Calculated properties

Within HSEsol, FeMnB8 (P2/m) is found to have an average volume per atom of 7.0 Å3/atom.
Within GGA-PBEsol, Mg3AuRh4 (P4/mmm) is found to have an average volume per atom of 14.8 Å3/atom.
HfSSe (C2/m) was studied in rev-vdW-DF2, where its average volume per atom equals 23.5 Å3/atom.
Within PET-OMat-S (machine-learned potential), Ti4Ni4GeSi3 (Pm) is found to have an average volume per atom of 13.4 Å3/atom.